First-principles data

Ge2Ga2Te5 (P-3m1), +2.4% biaxial strain in the (0001) plane, other dimensions held by r2SCAN+rVV10 (remark: doubtful) => elastic strain energy 10.10 meV per atom
SnSi5Ge6 (P-4m2), +2.25% shear, axes [110] and [001] by PET-OMAD-S (machine-learned potential) => elastic strain energy 1.571 meV per atom, shear stress 1.026 GPa
NiAgAl2 (R3m), +3% biaxial strain in the (0001) plane by EAM (force field) => elastic strain energy 14.13 meV per atom, direction-averaged in-plane stress σ_ip (positive for tension) 4.462 GPa
BaPbTiSnO6 (P4_2/mmc), ε_[001] = -0.8%, uniaxial by PBE => elastic strain energy 0.639 meV per atom, uniaxial stress (+ tensile, − compressive) -1.713 GPa
In4PAs3 (Pmm2), -1.2% biaxial strain in the (001) plane by vdW-DF-cx => elastic strain energy 1.829 meV per atom, direction-averaged in-plane stress σ_ip (positive for tension) -0.892 GPa
MoSSe (P-6m2), -2% biaxial strain in the (0001) plane by LDA => elastic strain energy 12.80 meV per atom, direction-averaged in-plane stress σ_ip (positive for tension) -5.726 GPa
K3TaNb2O9 (Cmmm), ε_[010] = +1%, uniaxial by PET-OMat-S+D3(BJ) (machine-learned potential) => elastic strain energy 1.045 meV per atom, uniaxial stress (+ tensile, − compressive) 2.560 GPa
K2NaCl3 (P-3m1), (0001) biaxial strain, ε_∥ = +1.5%, ε_⊥ = 0 by MACE-MPA-0 (machine-learned potential) => elastic strain energy 1.568 meV per atom, direction-averaged in-plane stress σ_ip (positive for tension) 0.554 GPa